{"compound": "the gas-phase dissociative electron attachment e⁻ + GeH3(CF3) → GeH2(CF3)⁻ + H", "method": "r²SCAN-D4//ωB97X-D3(BJ)", "remark": "not checked against measurements", "thermochemical threshold energy at 0 K [eV]": 1.14}
{"compound": "H2/Mo(110), clean surface", "system": "molecular adsorbate, areal density 0.89 nm⁻²", "method": "rev-vdW-DF2", "remark": "the same calculation in r2SCAN+rVV10 missed its lab check; at best metastable, as a reacted form is lower in r2SCAN+rVV10", "adsorption energy (negative if bound) [eV]": -0.40}
{"compound": "Zr adatom on CrB-structured ZrSi(010) with Si termination", "system": "non-reconstructed surface, lowest-γ termination", "method": "RPBE", "remark": "the same calculation in r2SCAN missed its lab check on pure metals' adatoms; uses lower magnetic states in which it wasn't relaxed", "migration barrier (along [001]) [eV]": 0.22, "activation energy of diffusion, formation plus migration (along [001], stoichiometric crystal at 300 °C) [eV]": 2.84, "migration barrier (across [001]) [eV]": 0.09, "activation energy of diffusion, formation plus migration (across [001], stoichiometric crystal at 300 °C) [eV]": 2.71}
{"compound": "perovskite BaZrO3", "system": "(111) film at -2% biaxial strain, space group P-1, pseudocubic axes a ≤ b ≤ c", "method": "LDA", "remark": "the same calculation in PBEsol on the r2SCAN+rVV10 structure missed its lab check", "optical permittivity along a": 4.92, "optical permittivity along b": 4.96, "optical permittivity along c": 4.98}
{"compound": "Ce-substituted perovskite SrTiO3 (1 Ce on Ti sites per 8 formula units)", "system": "stress-free, space group R3, pseudocubic axes a ≤ b ≤ c", "method": "r²SCAN+rVV10", "remark": "this method missed its lab check; the cell is polar, so this may be a frozen ferroelectric's response; omits the quantum motion that keeps real SrTiO3 non-polar", "soft-mode frequency along a [cm-1]": 164, "soft-mode frequency along b [cm-1]": 164, "soft-mode frequency along c [cm-1]": 164, "soft-mode share of the ionic permittivity along a": 0.12, "soft-mode share of the ionic permittivity along b": 0.12, "soft-mode share of the ionic permittivity along c": 0.12}
{"compound": "amorphous ternary oxide containing gallium and zinc in a mole ratio of 2 to 1", "system": "Ga atom (neighbours O at 1.86, 1.90 and 1.99 Å; H at 1.57 Å; nearest metal Ga at 3.06 Å; 1.57 Å from the defect) at an O vacancy holding two H (charge 0; as two H on metals; the missing O was bonded to 3 Ga; nearest metals Ga at 1.6 Å, Ga at 2.2 Å, Ga at 3.1 Å, Zn at 3.2 Å and Ga at 3.3 Å)", "method": "LAK ΔSCF on r²SCAN geometries", "remark": "not checked against measurements; a learned potential made the glass", "core-level Ga 2p binding-energy shift (relative to its element's mean in the defect-free film) [eV]": 0.09}
{"compound": "formation of MoO(SiCl3)Cl3 from MoOCl4 and SiCl2 via gas-phase insertion", "method": "ωB97X-D3(BJ)", "reaction entropy at 298 K and 1 bar [J/(mol K)]": -170.1, "zero-point contribution to the reaction enthalpy [kJ/mol]": 6.4}
{"compound": "diffusion of the Co vacancy along the coincidence interface of Si-terminated CoSi2(111) with two sheets of graphene", "system": "commensurate 3:7 surface cells, θ = 10.9°, ε(graphene) = 0.1%, 0.1%", "method": "RPBE+D4", "remark": "the same calculation in r2SCAN missed its lab check; an idealized interface; its dispersion energy is unsure; the saddle's electronic state is unsure", "migration barrier (along [-101]) [eV]": 1.67, "migration barrier (along [1-21]) [eV]": 1.67, "migration barrier in the easiest direction minus the bulk's [eV]": -1.13, "migration barrier in the easiest direction minus the bulk's, plus the segregation energy [eV]": -1.45}